crystal	space group	system	method	formation energy [eV]
ZrTiN2	I41/amd	neutral N vacancy, 32-atom cell, from the pure elements	r2SCAN	3.3